Calculated properties

Calculations on the (0001) surface of Pd3In (P63/mmc) (11.3 Å film) with r²SCAN yield a mean distance to the nearest neighbour of 2.791 Å, a distance between the film's outermost nuclei of 9.094 Å and a shortest distance between two atoms of 2.781 Å.
With r²SCAN, we obtain for the (11$\bar{2}$0) Al$_{2}$Au$_{2}$BaMg surface (P$\bar{3}$m1) (d$_{slab}$ = 6.7 Å) a mean distance to the nearest neighbour of 2.773 Å, a distance between the film's outermost nuclei of 4.811 Å and a shortest distance between two atoms of 2.522 Å.
Calculations on the (001) Mo$_{11}$V surface (Immm) (d$_{slab}$ = 19.8 Å) with r²SCAN yield a mean distance to the nearest neighbour of 2.670 Å, a distance between the film's outermost nuclei of 17.59 Å and a shortest distance between two atoms of 2.613 Å.
With r²SCAN, we obtain for the (11$\bar{2}$0) Au$_{2}$Ga$_{2}$ScY surface (P$\bar{3}$m1) (d$_{slab}$ = 4.4 Å) a mean distance to the nearest neighbour of 2.752 Å, a distance between the film's outermost nuclei of 2.644 Å and a shortest distance between two atoms of 2.678 Å.
With GGA-PBEsol, we obtain for the (100) surface of Co2N (Pnnm) (6.3 Å film) a mean distance to the nearest neighbour of 1.832 Å, a distance between the film's outermost nuclei of 5.179 Å and a shortest distance between two atoms of 1.775 Å.
Calculations on the (11$\bar{2}$0) Cu$_{3}$Ga$_{2}$Hf$_{2}$Ni surface (P3m1) (d$_{slab}$ = 10.3 Å) with r²SCAN yield a mean distance to the nearest neighbour of 2.507 Å, a distance between the film's outermost nuclei of 8.476 Å and a shortest distance between two atoms of 2.371 Å.
With r²SCAN, we obtain for the (100) Cr$_{5}$V surface (Cmmm) (d$_{slab}$ = 12.0 Å) a mean distance to the nearest neighbour of 2.420 Å, a distance between the film's outermost nuclei of 10.07 Å and a shortest distance between two atoms of 2.389 Å.
Calculations on the (001) CoGe$_{2}$Zr$_{3}$ surface (Pnma) (d$_{slab}$ = 5.2 Å) with r²SCAN yield a mean distance to the nearest neighbour of 2.516 Å, a distance between the film's outermost nuclei of 3.687 Å and a shortest distance between two atoms of 2.349 Å.
Calculations on a (001) film of Ag$_{6}$Au$_{3}$In$_{2}$ (about 10 Å thick, orientation given in the ordered crystal's axes, with cobalt in place of the outermost silver) with GGA-PBEsol yield a mean distance to the nearest neighbour of 2.607 Å, a height between the outermost atoms of 7.791 Å and a distance from a replaced site to the nearest atom of the rest of the film of 2.544 Å.
Calculations on the (010) surface of CdSiN2 (Pna21) (16.7 Å film) with HSE06 yield a mean distance to the nearest neighbour of 1.847 Å, a distance between the film's outermost nuclei of 15.70 Å and a shortest distance between two atoms of 1.648 Å.
Calculations on the (110) Ir$_{3}$Se$_{2}$Te$_{4}$ surface (C2/m) (d$_{slab}$ = 7.7 Å) with r²SCAN yield a mean distance to the nearest neighbour of 2.484 Å, a distance between the film's outermost nuclei of 7.332 Å and a shortest distance between two atoms of 2.332 Å.
Calculations on the (11$\bar{2}$0) Ga$_{2}$Gd surface (P6/mmm) (d$_{slab}$ = 8.4 Å) with GGA-PBEsol yield a mean distance to the nearest neighbour of 2.693 Å, a distance between the film's outermost nuclei of 6.659 Å and a shortest distance between two atoms of 2.448 Å.
With GGA-PBEsol, we obtain for the (10$\bar{1}$0) AgBr$_{6}$K$_{2}$Ni surface (R$\bar{3}$) (d$_{slab}$ = 4.2 Å) a mean distance to the nearest neighbour of 2.563 Å, a distance between the film's outermost nuclei of 3.509 Å and a shortest distance between two atoms of 2.297 Å.
With r²SCAN, we obtain for the (11$\bar{2}$0) N$_{4}$Ta$_{3}$V surface (P$\bar{6}$m2) (d$_{slab}$ = 4.3 Å) a mean distance to the nearest neighbour of 2.054 Å, a distance between the film's outermost nuclei of 2.809 Å and a shortest distance between two atoms of 1.974 Å.
With r²SCAN, we obtain for the (11$\bar{2}$0) dihafnium sulfide surface (P6$_{3}$/mmc) (d$_{slab}$ = 8.4 Å) a mean distance to the nearest neighbour of 2.579 Å, a distance between the film's outermost nuclei of 7.084 Å and a shortest distance between two atoms of 2.547 Å.
With r²SCAN, we obtain for the (001) Pd$_{3}$V$_{2}$ surface (Cmcm) (d$_{slab}$ = 8.7 Å) a mean distance to the nearest neighbour of 2.488 Å, a distance between the film's outermost nuclei of 6.748 Å and a shortest distance between two atoms of 2.355 Å.